{"formula": "Rh2CuGe", "sg": "Fm-3m", "xc": "r2SCAN", "D(E) averaged from about 0.2 eV below to about 0.2 eV above E_F [states/eV per atom]": 0.371, "mean Fermi velocity ⟨v_F⟩ [10⁵ m/s]": 5.449, "arithmetic mean of the Voigt and Reuss shear moduli [GPa]": 78.29, "polycrystalline Young's modulus (Hill) [GPa]": 210.5, "C11 [GPa]": 304.9, "C12 [GPa]": 185.6}
{"formula": "BaTiAs2", "sg": "P63/mmc", "xc": "vdW-DF2", "D(E) averaged from about 0.2 eV below to about 0.2 eV above E_F [states/eV per atom]": 0.324}